compound & symmetry & system & method & remark & result & measured \\
\hline
BaGe3 & I4/mmm & - & GGA-PBEsol & - & density of states within about 0.4 eV of the Fermi level 0.401 states/eV per atom & - \\
B2 PtAl & Pm-3m & (110) surface, 10.8 Å film & vdW-DF-cx & doubtful: it includes the strain energy of another functional's geometry & surface energy 1.3 J/m2 & - \\
In$_4$BiSb$_3$ & I4mm & - & MACE-MPA-0 (machine-learned potential) & - & energy of mixing from InBi and InSb in the P4/nmm structure 0.076 meV/atom & - \\
VW$_3$ & Fm-3m & - & DFT-LDA & - & formation energy -0.1 eV/atom & - \\
CoPdGe$_4$ & R-3m & neutral H in an interstitial position (H$_\text{i}$), 24 atoms per supercell & r2SCAN meta-GGA & - & density of states within about 0.4 eV of the Fermi level 0.333 states/eV per atom & - \\
Sc$_6$Zr$_2$Ag & - & (10-10) slab, ~15 Å thick, indexed on the ordered crystal's axes, outermost Sc replaced by Hf & HSEsol & - & density of states within about 0.2 eV of the Fermi level 1.084 states/eV per atom & - \\
Ac$_4$O$_4$BrCl$_3$ & I4mm & - & MACE-MPA-0 (machine-learned potential) & - & transverse speed of sound in a polycrystal 1.952 km/s; elastic Debye temperature 231.0 K & - \\
wattersite CrHg$_5$O$_6$ & - & Ga incorporated on the Hg sublattice (Ga$_\text{Hg}$) (site 1 of 3), on 1 of 10 sublattice sites & HSE06 hybrid DFT & - & computed widest gap near the Fermi level 1.747 eV; computed gap between filled and empty levels 0.000 eV & - \\
In$_2$NAs(110) surface & Pmc2$_1$ & thickness t = 10.1 Å & GGA-PBEsol & - & surface energy 0.5 J/m2 & - \\
SnGe$_2$Te$_3$ & Cm & Ga incorporated on the Ge sublattice (Ga$_\text{Ge}$) (site 4 of 4), on 1 of 12 sublattice sites & GGA-PBEsol & - & substitution energy -0.2 eV & - \\
CsCrTe2 & R-3m & - & DFT-LDA & - & largest spin moment on one atom 3.622 μB & - \\
Mg$_5$Zn$_4$(100) surface & I4/mmm & thickness t = 4.4 Å & GGA-PBEsol & - & surface energy 0.9 J/m2 & - \\
Ti$_3$VTe$_6$ & R-3 & neutral vanadium-on-Ti antisite (6-fold site), 30 atoms per supercell & GGA-PBEsol & - & density of states within about 0.4 eV of the Fermi level 0.715 states/eV per atom; spin polarisation near the Fermi level 13.93 %; net spin moment of the cell 7.145 μB; largest spin moment on one atom 1.827 μB & - \\
Fr$_2$RbGaF$_6$ & Fm-3m & Ge incorporated on the Ga sublattice (Ge$_\text{Ga}$), on 1 of 4 sublattice sites & HSE06 hybrid DFT & - & substitution energy 3.2 eV & - \\
La4Bi3Te & I4/mmm & - & GGA-PBEsol & - & bulk modulus 56 GPa & - \\
Pt2SSe3 & P21/m & sheet, 1 layer & rVV10 & - & electron affinity 4.6 eV & - \\
Y$_2$Zn$_2$In & P4/mbm & neutral In-on-Y antisite (In$_\text{Y}$), relative to the pure elements, supercell of 30 atoms & PET-MAD-S 1.6 (machine-learned potential) & - & formation energy 1.0 eV & - \\
Sn$_3$Si$_2$ & Cm & Al incorporated on the Si sublattice (Al$_\text{Si}$) (next to 1 Si and 3 Sn), on 1 of 12 sublattice sites & r2SCAN meta-GGA & - & substitution energy 0.1 eV & - \\
GeS2 & P42/nmc & Pt substituting for Ge, 1 in 8 & r2SCAN+D3(BJ) & - & computed widest gap near the Fermi level 0.584 eV; computed gap between filled and empty levels 0.000 eV & undoped GeS2 (amorphous, glass): optical gap 3.2 eV (approximate) \\
Ca$_2$Ni$_{12}$P$_7$ & P-6 & Te incorporated on the P sublattice (Te$_\text{P}$) (9-fold site), on 1 of 14 sublattice sites & GGA-PBEsol & - & substitution energy 1.8 eV & - \\
NiCuAl3 & P3m1 & neutral Cu-on-Ni antisite, 30-atom cell & GGA-PBEsol & - & density of states within about 0.4 eV of the Fermi level 0.213 states/eV per atom & - \\
InAl$_5$P$_4$Sb$_2$ & P3m1 & Te incorporated on the Sb sublattice (Te$_\text{Sb}$) (next to 1 Al and 3 In), on 1 of 6 sublattice sites & MS-B86bl & - & density of states within about 0.4 eV of the Fermi level 0.171 states/eV per atom & - \\
WPt$_{12}$ & Im-3 & neutral H in an interstitial position (H$_\text{i}$), supercell size: 26 atoms, chemical potential limit: W-rich & HSE06 hybrid DFT & doubtful: it includes the strain energy of another functional's geometry & formation energy 0.0 eV & - \\
Ti4Pd4Zn & I4/mmm & - & r2SCAN+SOC & - & density of states within about 0.2 eV of the Fermi level 0.833 states/eV per atom & - \\